According to hybrid DFT (HSE06), Zn4CdS3Te2 [P1] (remark: doubtful: it includes the strain energy of another functional's geometry) has an E_mix (ref. Zn₅S₃Te₂ and Cd₅S₃Te₂, both C2) of 7.222 meV atom⁻¹.